First-principles data

[DFT (r2SCAN)] low quartz (SiO2), aluminum-on-silicon substitution adjacent to a sulfur-on-oxygen substitution, defect charge 0, C1 point symmetry: average Al–O bond length over 3 bonds to the defect Al = 1.705 angstrom, net integrated spin magnetization = 1 μ_B
[r2SCAN with spin–orbit coupling + Boltzmann transport with a constant mean free path] A15 Zr3Hg, relaxed using the r2SCAN functional (remark: the same calculation in r2SCAN missed its lab check): low-field Hall coefficient R0 at T = 295 K = 2.77 ×10⁻¹⁰ m³/C
[PBE0-D3(BJ)] the gas-phase reaction InH2(nPr) → InH2 + nPr (remark: not checked against measurements): reaction enthalpy for bond cleavage at 298 K = 240.2 kJ/mol, ΔrS(298 K, 1 bar) = 164 J/(mol K)
[transition-state theory on ωB97M(2)//PBE0-D3(BJ) with Lindemann falloff] gas-phase reaction CH3CH2OH → C2H4 + H2O (remark: the same calculation in ωB97M-V missed its lab check on main-group rates): log10(k/s⁻¹) at 300 °C and 100 Pa N2 = -11.6
[LAK on r2SCAN geometries] amorphous InGaZnO4, Ga atom (bonded to 4 O; to 5 O without the defect; 2.24 Å from the defect) at an O vacancy (charge +2; the missing O was bonded to 3 In and 1 Ga; nearest metals In at 2.2 Å, Ga at 2.2 Å, In at 2.4 Å, In at 2.9 Å and Zn at 3.5 Å) (remark: such values missed their lab check; a learned potential made the glass): ⁷¹Ga NMR quadrupolar coupling parameter C_Q = 7.3 MHz
[r2SCAN on r2SCAN+rVV10 geometries] 2×1-reconstructed Si(100) slab with both atoms of every dimer singly H-terminated, surface Si atom (bonded to H and 2 Si, and to C of the adsorbate; 0.1 Å above the adsorbate-free surface's top heavy atom; one of 2 alike) beside reacted NiCp2 (inserted into a surface Si-Si bond), surface concentration Γ = 0.85 nm⁻² (remark: other products may be lower): ground-state partial charge on Si from Bader analysis = 1.30 e, q_Bader(Si) with the core hole (hole charge included) = -0.06 e
[r2SCAN+rVV10] free-standing (-111) slab of monoclinic (P21/c) HfO2 with 3 cation layers, each face losing 4 O per 44 Å² and gaining 2 F for every O lost (remark: not checked against measurements): surface energy σ (mean of both faces, relative to the crystal and free HF and H2O at 0 K) = -1.06 J m-2, ΔE vs. bulk m-phase (P21/c) and free HF and H2O at 0 K = -480.2 meV per cation, total-energy change per oxygen atom of the bare film replaced by 2 F, with uptake of HF and release of H2O (exothermic if negative) = -1.741 eV, absolute electrostatic potential energy difference between the vacuum regions on either side of the slab = 0.00 eV, ionization potential change ΔI compared with the bare slab (bulk valence band top to vacuum level, both faces averaged) = 2.59 eV
[r2SCAN+rVV10] free-standing (010) slab of monoclinic (P21/c) Hf0.5Zr0.5O2 with 6 cation layers, Hf planes alternating with Zr planes, H2O coverage: 3 per 27 Å² cell on each face (remark: not checked against measurements): surface stress along the 5.11 Å cell edge (tensile positive) = -1.12 N/m, surface stress perpendicular to the 5.11 Å cell edge (tensile positive) = -1.20 N/m, magnitude of the surface shear stress along the 5.11 Å cell edge = 0.62 N/m
[a collision-limit estimate on ωB97M-V//PBE0-D3(BJ)] gas-phase reaction PCl2I → PCl2 + I (remark: not checked against measurements): log₁₀ of the upper-bound high-pressure-limit rate coefficient in s⁻¹ at 200 °C = -3.3, log₁₀ of the upper-bound high-pressure-limit rate coefficient in s⁻¹ at 300 °C = 0.1, log₁₀ of the upper-bound high-pressure-limit rate coefficient in s⁻¹ at 400 °C = 2.5
[DFT (PBEsol)] B2 ScCu (Pm-3m) (remark: not checked against measurements): λep = 0.419, transport lambda from the Eliashberg transport spectral function, 2∫α²_trF(ω)/ω dω = 0.524, logarithmic mean phonon energy, ω_log = 11.3 meV
[binary-encounter-Bethe (BEB) theory on Hartree-Fock orbitals with an ωB97M-V threshold] gaseous Ti(NEtMe)3, name: tris(ethylmethylamido)titanium (remark: not checked against measurements; Hartree-Fock's electronic state may differ from DFT's): total electron-impact ionization cross section at 50 eV = 32.5 Å², total electron-impact ionization cross section at 70 eV = 34.7 Å², total electron-impact ionization cross section at 100 eV = 33.9 Å², total electron-impact ionization cross section at 200 eV = 27.1 Å², total electron-impact ionization cross section at 500 eV = 16.0 Å², total electron-impact ionization cross section at 1000 eV = 9.72 Å²
[CCSD(T)//ωB97X-D3(BJ)] gaseous Mn(CO)2, name: dicarbonylmanganese (remark: a large triples correction; spin-contaminated): IP_ad = 6.53 eV
[scalar-relativistic r2SCAN] pair of neutral K and Cr atoms in vacuum, lowest electronic state found, head-on collision, vs. center-of-mass energy (remark: not checked against measurements): classical turning point at 1000 eV = 0.4835 angstrom, classical turning point at 3000 eV = 0.323 angstrom
[r2SCAN+rVV10 on rescaled rev-vdW-DF2 geometries] Sc in place of one Al atom 2.5 Å below the Al/Sc-terminated Al3Sc(111) surface (remark: the same calculation in rev-vdW-DF2 missed its lab check on pure metals): substitution energy of Sc for Al relative to bulk Sc and bulk Al = 0.71 eV, segregation energy E_seg with respect to the same type of site at a depth of 4.9 Å (negative if this site is favoured) = -0.12 eV
[hybrid DFT (HSE06)] N on O's site in amorphous Ga-Zn oxide (Ga:Zn = 5:1), at an O site originally bonded to Ga at 1.82 Å, Ga at 1.84 Å, Ga at 1.95 Å, Fermi level at the conduction band minimum, against ½N2 and ½O2 (remark: a learned potential made the glass; not checked against measurements, and a related check on crystals missed; one site in one model; may include the glass's own relaxation; includes a lasting rearrangement of the glass): defect formation energy E^f[X^q] for q = +1 = 4.93 eV
[rev-vdW-DF2] SiN(C(CH3)(NCH(CH3)2))(CH(CH3)2) adsorbed on a CoSi2(111) slab terminated by Si atoms: net charge of the adsorbed species by Bader analysis = 0.00 e, adsorption-induced work function shift Δφ for a surface area of 1.49 nm² per adsorbate = -1.46 eV, highest harmonic wavenumber of the adsorbate = 3121 cm^-1